monoclinic Ca3SbO6 in C2/m by r2SCAN => electric field gradient (EFG) V_zz at antimony nuclei 7.64 ×10²¹ V/m², asymmetry parameter of the electric field gradient at Sb 0.22, magnitude of the Sb quadrupole coupling constant 100 MHz, frequency of the uppermost Sb NQR line 29.8 MHz